r²SCAN+rVV10 gives Ba$_{2}$CuO$_{2}$I (10$\bar{1}$1) in R$\bar{3}$m a surface energy γ of 0.59 J m-2.